Computed values

With HSE06 hybrid DFT, we obtain for Hg incorporated on the Hf sublattice (Hg_{Hf}) in baddeleyite-type HfO2 (ground-state structure at each charge state q) (remark: the supercell may bias an open shell's anisotropy; not checked against measurements) a change in formation energy per unit tensile biaxial strain in the (001) plane for charge state -1 with the Fermi level at the valence band maximum of -191 meV/% and a dE^f/dε under [100] uniaxial tension, charge state -1, EF = EV of -97 meV/%.
With DD-r2SCAN, we obtain for Mn on Mg's site in MgO (Fm-3m) (in its lowest form at each charge) (remark: the supercell may bias an open shell's anisotropy; not checked against measurements) a minimum dE_f/dε over defect orientations for biaxial tensile strain in the (001) plane, q = +1, EF at the VBM of -41 meV/%, a biaxial strain coefficient of the defect formation energy ((001) plane, tensile positive), highest value over all orientations, charge state +1, Fermi energy at the valence-band edge of 52 meV/%, a minimum ∂E_form/∂ε over orientations, uniaxial tension along [110] with lateral relaxation, charge state +1, Fermi level at Ev of -19 meV/% and a formation energy change per unit tensile strain under [110] uniaxial stress, highest value over orientations, q = +1, EF at the valence band maximum of 24 meV/%.
With r2SCAN meta-GGA, we obtain for Os incorporated on the In sublattice (Os_{In}) in cubic In2O3 (ground-state structure at each charge state q) (remark: the supercell may bias an open shell's anisotropy; not checked against measurements) a change in formation energy per unit tensile biaxial strain in the (001) plane for charge state +2 with the Fermi level at the valence band maximum of 30 meV/%, a minimum ∂E_form/∂ε over orientations, uniaxial tension along [110] with lateral relaxation, charge state +2, Fermi level at Ev of -3 meV/% and a formation energy change per unit tensile strain under [110] uniaxial stress, highest value over orientations, q = +2, EF at the valence band maximum of 23 meV/%.
Calculations on N on O's site next to a vacancy of O in InGaZnO4 (P2/m) (with its cations ordered, in its lowest form at each charge) with HSE06 hybrid DFT (remark: the pair may not be bound; the supercell may bias an open shell's anisotropy; not checked against measurements) yield a change in formation energy per unit tensile biaxial strain in the (001) plane for charge state +2 with the Fermi level at the valence band maximum of 80 meV/% and a dE^f/dε under [100] uniaxial tension, charge state +2, EF = EV of 10 meV/%.
With DD-r2SCAN, we obtain for an interstitial N atom (N_{i}) in monoclinic Ga2O3 (ground-state structure at each charge state q) (remark: the supercell may bias an open shell's anisotropy; not checked against measurements) a slope of the defect formation energy versus biaxial strain in the (001) plane (tensile positive) for charge state 0 of -164 meV/% and a ∂E_form/∂ε for [100] uniaxial loading with free lateral relaxation, tensile strain positive, charge 0 of -10 meV/%.
With HSE06 hybrid DFT, we obtain for Ir on Zr's site in monoclinic ZrO2 (P21/c) (in its lowest form at each charge) (remark: the supercell may bias an open shell's anisotropy; not checked against measurements) a slope of the defect formation energy versus biaxial strain in the (001) plane (tensile positive) for charge state 0 of 103 meV/% and a ∂E_form/∂ε for [100] uniaxial loading with free lateral relaxation, tensile strain positive, charge 0 of 2 meV/%.
Calculations on P incorporated on the O sublattice (P_{O}) in α-Al2O3 (R-3c) (ground-state structure at each charge state q) with DD-r2SCAN (remark: the supercell may bias an open shell's anisotropy; not checked against measurements) yield a slope of the defect formation energy versus biaxial strain in the (001) plane (tensile positive) for charge state 0 of -472 meV/%, a strain derivative of the defect formation energy for uniaxial stress along [100] (tensile strain positive), charge state 0, minimum over defect orientations of -188 meV/% and a rate of change of the formation energy with uniaxial-stress tensile strain along [100], q = 0, highest value over orientations of -156 meV/%.
With DD-r2SCAN, we obtain for interstitial Ti in beta-Si3N4 (P63/m) (in its lowest form at each charge) (remark: the supercell may bias an open shell's anisotropy; not checked against measurements) a change in formation energy per unit tensile biaxial strain in the (001) plane for charge state +2 with the Fermi level at the valence band maximum of -129 meV/% and a dE^f/dε under [100] uniaxial tension, charge state +2, EF = EV of -37 meV/%.
With DD-r2SCAN, we obtain for O on F's site next to interstitial H in CaF2 (Fm-3m) (in its lowest form at each charge) (remark: the supercell may bias an open shell's anisotropy; not checked against measurements) a minimum dE_f/dε over defect orientations for biaxial tensile strain in the (001) plane, q = +1, EF at the VBM of -93 meV/%, a biaxial strain coefficient of the defect formation energy ((001) plane, tensile positive), highest value over all orientations, charge state +1, Fermi energy at the valence-band edge of -18 meV/%, a minimum ∂E_form/∂ε over orientations, uniaxial tension along [110] with lateral relaxation, charge state +1, Fermi level at Ev of -61 meV/% and a formation energy change per unit tensile strain under [110] uniaxial stress, highest value over orientations, q = +1, EF at the valence band maximum of 18 meV/%.
Calculations on B incorporated on the Si sublattice adjacent to B incorporated on the Si sublattice (B_{Si}–B_{Si}) in alpha-quartz O2Si (P3_221) (ground-state structure at each charge state q) with HSE06 hybrid DFT (remark: the supercell may bias an open shell's anisotropy; not checked against measurements) yield a change in formation energy per unit tensile biaxial strain in the (001) plane for charge state -1 with the Fermi level at the valence band maximum of 93 meV/%, a minimum ∂E_form/∂ε over orientations, uniaxial tension along [100] with lateral relaxation, charge state -1, Fermi level at Ev of 31 meV/% and a formation energy change per unit tensile strain under [100] uniaxial stress, highest value over orientations, q = -1, EF at the valence band maximum of 58 meV/%.
Calculations on Si incorporated on the Sn sublattice (Si_{Sn}) in rutile O2Sn (ground-state structure at each charge state q) with HSEsol (remark: the supercell may bias an open shell's anisotropy; not checked against measurements) yield a change in formation energy per unit tensile biaxial strain in the (001) plane for charge state +1 with the Fermi level at the valence band maximum of 145 meV/% and a dE^f/dε under [100] uniaxial tension, charge state +1, EF = EV of 29 meV/%.
With DD-r2SCAN, we obtain for Cu incorporated on the La sublattice (Cu_{La}) in hexagonal La2O3 (ground-state structure at each charge state q) (remark: the supercell may bias an open shell's anisotropy; not checked against measurements) a change in formation energy per unit tensile biaxial strain in the (001) plane for charge state -1 with the Fermi level at the valence band maximum of -51 meV/%, a minimum ∂E_form/∂ε over orientations, uniaxial tension along [100] with lateral relaxation, charge state -1, Fermi level at Ev of -48 meV/% and a formation energy change per unit tensile strain under [100] uniaxial stress, highest value over orientations, q = -1, EF at the valence band maximum of 9 meV/%.